Simulation summary

Task: estimate the transition-state theory on HSE06-D3(BJ)//r2SCAN+rVV10 with a CCSD(T) cluster correction result for the etch step (*N)2(*NH)Sn(NH2) + HF(g) + H2O(g) → (*N)2(*NH)SnF + H2O(g) + NH3(g) (HF replacing NH2, with H2O as the proton's relay; Sn in place of the reacting Si atom) on (0001) face of beta-Si3N4 carrying 6.0 NH2 and 6.0 NH groups per square nanometer (simulation cell of 1.50 nm²) (remark: r2SCAN+rVV10 missed its lab check on barriers; a proton is already shared or passed in the adsorbed state; the products lie above the transition state).
Answer: log10 of the elementary-step rate constant in s⁻¹ from the adsorbed state at T = 25 °C 5.3, log10 of the elementary-step rate constant in s⁻¹ from the adsorbed state at T = 250 °C 8.4 and log10 of the elementary-step rate constant in s⁻¹ from the adsorbed state at T = 600 °C 10.0

Task: estimate the transition-state theory on HSE06-D3(BJ)//r2SCAN+rVV10 with a ωB97M-V cluster correction result for the reaction O-H* + SiMe(NMe2)3 → O-SiMe(NMe2)2* + HNMe2 (first ligand exchange) on amorphous SiO2 surface with 4.1 OH groups per square nanometer (in-plane supercell area of 1.45 nm²) (remark: r2SCAN+rVV10 missed its lab check on barriers; one patch of a glass that a learned potential made).
Answer: log10 surface reaction rate constant (s⁻¹, from the adsorbed state, 100 °C) -0.1, log10 surface reaction rate constant (s⁻¹, from the adsorbed state, 200 °C) 2.7, log10 surface reaction rate constant (s⁻¹, from the adsorbed state, 300 °C) 4.5 and log10 surface reaction rate constant (s⁻¹, from the adsorbed state, 400 °C) 5.7

Q: What does transition-state theory on r2SCAN+rVV10 give for the reaction S-H* + TiCl4 → S-TiCl3* + HCl (first ligand exchange) on SH/H-terminated Ge(100)-(2×1), one of each per dimer, with all SH groups on the same side of the dimer row (A = 1.28 nm² per surface cell) (remark: this method missed its lab check on barriers)?
A: The log10 k_ads→TS (k in s⁻¹) at 300 °C is 6.9 and the log10 k_ads→TS (k in s⁻¹) at 400 °C is 7.7.